Formula & Symmetry & System & Method & Remark & Quadrupole coupling eQVzz/h of ²⁷Al [MHz] & Net spin on the atom (in its Voronoi cell) [electrons] \\
\hline
wurtzite AlN & P63mc & Ca on Al's site next to Ca on Al's site, charge +1, spin 3/2, about C1 symmetry, nucleus: Al with 4 N at 1.86 to 1.89 Å, 1.86 Å from the atom with the most spin & PBEsol on HSE06 geometries & the ground state is unsure & 3.41 & 0.000 \\